Calculated properties

PBEsol gives a neutral native oxygen interstitial (O$_{\mathrm{i}}$) in K$_2$O$_3$Zr (Pnma) (24-atom cell, from the pure elements) a defect formation enthalpy ΔH$_f$ of 0.1 eV.

PBEsol gives a neutral phosphorus-site vacancy (VP) in ordered In$_{0.5}$Al$_{0.5}$P$_{0.5}$Sb$_{0.5}$ (Pmm2) (32-atom cell, from the pure elements) a defect formation enthalpy ΔH$_f$ of 2.5 eV.

TPSS gives a neutral indium antisite on the gallium site (InGa) (site 2 of 3) in ordered In$_{0.5}$Ga$_{1.5}$O$_3$ (Cm) (30-atom cell, from the pure elements) (remark: doubtful: it includes the strain energy of another functional's geometry) a defect formation enthalpy ΔH$_f$ of 1.7 eV.

LDA predicts that a neutral tin-site vacancy (VSn) (site 1 of 3) in ordered Sn$_{1.5}$Ge$_{1.5}$N$_4$ (Pm) (28-atom cell, from the pure elements) (remark: doubtful: it includes the strain energy of another functional's geometry) has a defect formation enthalpy ΔH$_f$ of 8.4 eV.